Computed values

1. (110)-oriented ZnAu<sub>3</sub>Y<sub>4</sub> surface (space group P4/mmm), 10.1 Å film: HSE12s calculated band gap 0.00 eV
2. (100)-oriented SnGa<sub>2</sub>ZnSr surface (space group Imm2), 4.5 Å film: DFT-r2SCAN mean distance to the nearest neighbour 2.773 Å, distance between the film's outermost nuclei 2.999 Å, shortest distance between two atoms 2.575 Å
3. CrMo<sub>2</sub>W (space group P4/mmm): DFT-r2SCAN volume 14.7 Å³ per atom
4. orthorhombic calcium titanate, Bi<sub>Ca</sub> center, 12.5% Bi: DFT-HSE06 (remark: doubtful: the moment doesn't fit the electron count, so bands are partly filled on this k-mesh) calculated widest gap near the Fermi level 3.307 eV, calculated gap between filled and empty levels 0.000 eV, net spin moment of the cell 0.500 μB, largest spin moment on one atom 0.071 μB [experimental value: undoped CaTiO3 (Pnma): band gap = 3.4 eV]